Simulation summary

| compound | symmetry | case | theory | remark | result |
|---|---|---|---|---|---|
| Ti₂GeSi₃(113) surface | Amm2, #38 | - | r2SCAN | on the second side of (113), next to Ti | energy barrier for H₂ dissociation from the molecularly adsorbed state (r²SCAN) 0.43 eV; dissociative adsorption barrier of gas-phase H₂ (r2SCAN) 0.02 eV; r2SCAN saddle-point energy for H₂ dissociation 0.02 eV |
| RuRh₆Te₈(10-10) surface | P-3m1, #164 | - | r2SCAN | on the second side of (10−10), next to Ru | energy barrier for H₂ dissociation from the molecularly adsorbed state (r²SCAN) 0.43 eV; r2SCAN saddle-point energy for H₂ dissociation -0.11 eV; H₂ dissociated-state energy with the fragments next to each other (r2SCAN meta-GGA) -0.27 eV |
| SnPd₁₂Cu₃S₇(10-11) surface | R3m, #160 | - | r2SCAN | on the Pd2SnS side of (10−11), next to Pd | energy barrier for H₂ dissociation from the molecularly adsorbed state (r²SCAN) 0.27 eV; r2SCAN saddle-point energy for H₂ dissociation -0.07 eV; H₂ dissociated-state energy with the fragments next to each other (r2SCAN meta-GGA) -0.32 eV |
| HgAg₂SiSeS₃(010) surface | Cm, #8 | - | r2SCAN | on (010), next to Hg and S | energy barrier for H₂ dissociation from the molecularly adsorbed state (r²SCAN) 0.83 eV; dissociative adsorption barrier of gas-phase H₂ (r2SCAN) 0.76 eV; r2SCAN saddle-point energy for H₂ dissociation 0.76 eV |
| Zn₃NiMgLi(10-11) surface | R3m, #160 | - | r2SCAN | on the NiZn2 side of (10−11), next to Ni | energy barrier for H₂ dissociation from the molecularly adsorbed state (r²SCAN) 0.08 eV; r2SCAN saddle-point energy for H₂ dissociation -0.34 eV; H₂ dissociated-state energy with the fragments next to each other (r2SCAN meta-GGA) -0.57 eV |
| cubic Ni₄N(100) surface | - | - | r2SCAN | on the Ni side of (100), next to Ni | energy barrier for H₂ dissociation from the molecularly adsorbed state (r²SCAN) 0.09 eV; H₂ dissociated-state energy with the fragments next to each other (r2SCAN meta-GGA) -1.19 eV; r2SCAN saddle-point energy for H₂ dissociation -0.77 eV |
| layered perovskite Sr2RuO4 | I4/mmm | (001) surface | r2SCAN | on (001), next to O and Sr | energy barrier for H₂ dissociation from the molecularly adsorbed state (r²SCAN) 0.27 eV; dissociative adsorption barrier of gas-phase H₂ (r2SCAN) 0.1 eV; H₂ dissociated-state energy with the fragments next to each other (r2SCAN meta-GGA) 0.09 eV; r2SCAN saddle-point energy for H₂ dissociation 0.10 eV |
| ZnNi₃C(100) surface | Pm-3m, #221 | - | r2SCAN | on the NiZn side of (100), next to Ni | energy barrier for H₂ dissociation from the molecularly adsorbed state (r²SCAN) 0.23 eV; r2SCAN saddle-point energy for H₂ dissociation -0.45 eV |
| Ni8H7 | Fm-3m | (100) surface | r2SCAN | on the Ni4H3 side of (100), next to Ni | energy barrier for H₂ dissociation from the molecularly adsorbed state (r²SCAN) 0.10 eV; r2SCAN saddle-point energy for H₂ dissociation -0.38 eV; H₂ dissociated-state energy with the fragments next to each other (r2SCAN meta-GGA) -0.69 eV |
| SnCdAg₂Te₃S(010) surface | Cm, #8 | - | r2SCAN | on (010), next to Cd and Te | energy barrier for H₂ dissociation from the molecularly adsorbed state (r²SCAN) 1.14 eV; dissociative adsorption barrier of gas-phase H₂ (r2SCAN) 1.07 eV; r2SCAN saddle-point energy for H₂ dissociation 1.07 eV |
| Ba₃SiO₅(100) surface | I4/mcm, #140 | - | r2SCAN | on (100), next to Ba and O | energy barrier for H₂ dissociation from the molecularly adsorbed state (r²SCAN) 0.09 eV; r2SCAN saddle-point energy for H₂ dissociation -0.04 eV; H₂ dissociated-state energy with the fragments next to each other (r2SCAN meta-GGA) -0.60 eV |
| Y₆N₅(131) surface | C2/m, #12 | - | r2SCAN | on (131), next to Y | energy barrier for H₂ dissociation from the molecularly adsorbed state (r²SCAN) 0.18 eV; dissociative adsorption barrier of gas-phase H₂ (r2SCAN) 0.08 eV; H₂ dissociated-state energy with the fragments next to each other (r2SCAN meta-GGA) -1.56 eV; r2SCAN saddle-point energy for H₂ dissociation 0.08 eV |
| Ga₄CuCo₃(110) surface | Im-3m, #229 | - | r2SCAN | on the CoGa side of (110), next to Co | energy barrier for H₂ dissociation from the molecularly adsorbed state (r²SCAN) 0.13 eV; r2SCAN saddle-point energy for H₂ dissociation -0.18 eV; H₂ dissociated-state energy with the fragments next to each other (r2SCAN meta-GGA) -0.37 eV |
| Cd₈K₁₆OTe₁₅(001) surface | P-1, #2 | - | r2SCAN | on (001), next to K and O | energy barrier for H₂ dissociation from the molecularly adsorbed state (r²SCAN) 0.14 eV; dissociative adsorption barrier of gas-phase H₂ (r2SCAN) 0.01 eV; H₂ dissociated-state energy with the fragments next to each other (r2SCAN meta-GGA) -0.18 eV; r2SCAN saddle-point energy for H₂ dissociation 0.01 eV |
| ZnNiLi₂Sb₂(102) surface | I-42d, #122 | - | r2SCAN | on (102), next to Li and Ni | energy barrier for H₂ dissociation from the molecularly adsorbed state (r²SCAN) 0.06 eV; r2SCAN saddle-point energy for H₂ dissociation -0.35 eV; H₂ dissociated-state energy with the fragments next to each other (r2SCAN meta-GGA) -0.54 eV |
| CaSr₅Si₂O₁₀(11-1) surface | C2/c, #15 | - | r2SCAN | on (11−1), next to O and Sr | energy barrier for H₂ dissociation from the molecularly adsorbed state (r²SCAN) 0.30 eV; dissociative adsorption barrier of gas-phase H₂ (r2SCAN) 0.15 eV; r2SCAN saddle-point energy for H₂ dissociation 0.15 eV |